{"formula": "molybdite (MoO3)", "xc": "r2SCAN+rVV10", "bulk modulus B [GPa]": 61}